Simulation summary

compound & space group & theory & result \\
\hline
hcp Mg & P63/mmc & GGA-PBE & ρλ figure of merit for basal-plane transport 9.815 10⁻¹⁶ Ω m²; c-axis resistivity–mean free path product 8.805 10⁻¹⁶ Ω m² \\
Ta2NbCN2 & P-6m2 & GGA-PBEsol & ρλ figure of merit for basal-plane transport 10.46 10⁻¹⁶ Ω m²; c-axis resistivity–mean free path product 37.58 10⁻¹⁶ Ω m²; VRH Poisson's ratio 0.232; isotropic aggregate VP 7.027 km/s; transverse sound velocity vt of the polycrystalline aggregate 4.150 km/s; θD from elastic constants 618.7 K \\